compound	symmetry	system	theory	remark	result
Na6Sn2S7	C2/c	-0.75% biaxial strain in the (100) plane	PET-OMAD-S (machine-learned potential)	-	E(ε) − E(0) 0.308 meV atom⁻¹; average of the two in-plane principal stresses (tension taken as positive) -0.280 GPa
SiGe	P-6m2	-1% uniaxial strain along [11-20]	Tersoff (force field)	-	E(ε) − E(0) 0.969 meV atom⁻¹; applied uniaxial stress (σ > 0 for tension) -1.451 GPa
W<sub>2</sub>SSe<sub>3</sub>	#156	+1.5% biaxial strain in the (0001) plane	PBE+D3(BJ)	-	E(ε) − E(0) 6.380 meV atom⁻¹; average of the two in-plane principal stresses (tension taken as positive) 3.540 GPa
WSiC<sub>2</sub>	#156	-1.2% biaxial strain in the (0001) plane	r²SCAN	doubtful: it includes the strain energy of another functional's geometry	E(ε) − E(0) 9.412 meV atom⁻¹